## S8 Sn1 Ti2 Zr1, freestanding sheet, in-plane strain: +1%, biaxial
PET-MAD-S 1.6 (machine-learned potential) results
strain energy per atom: 1.911 meV per atom
mean normal membrane stress (tension positive): 0.824 N/m

## Pt1 S4 Ta1 [P2/m], lattice fixed to that of VPtS<sub>4</sub>
PBE results
DOS at the Fermi level: 0.689 states/eV per atom

## trigonal LN, (0001) plane strained biaxially by +0.75%
PBE results
a-axis length: 5.225 Å
unit-cell edge length c: 13.95 Å
ρ: 4.467 g/cc
average nearest-neighbor distance ⟨d<sub>NN</sub>⟩: 1.930 Å
distance from niobium to the closest atom in its first coordination shell: 1.886 Å
maximum distance from Nb to its first-shell neighbors: 1.886 Å
experiment: unstrained LiNbO3 (R3c): density = 4.635 g/cm³ (single crystal, 298 K, stoichiometric composition); unstrained LiNbO3 (ferroelectric, R3c): a = 5.15, c = 13.863 Å (single crystal, hexagonal axes)

## TaSnS2Se2 [P3m1], -0.8% biaxial strain in the (0001) plane
optB88-vdW results
D(E) averaged from about 0.2 eV below to about 0.2 eV above E<sub>F</sub>: 0.377 states/eV per atom
avg. in-plane stress (+ = tension): -1.247 GPa